DFT results

Crystal, Symmetry, Method, Remark, Result
Ca2Na2SeTeF2, P4mm, r2SCAN, -, average volume per atom 20.9 Å^3/atom
CsInS2, R-3m, WC, doubtful: it includes the strain energy of another functional's geometry, formation energy from the elements -0.91 eV/atom
BeCdO2, Pmc21, r2SCAN, -, average volume per atom 10.6 Å^3/atom
Al₃Hf₂Ir₃Mg₃Ti, Imm2, r2SCAN, -, calculated bandgap energy 1.24 eV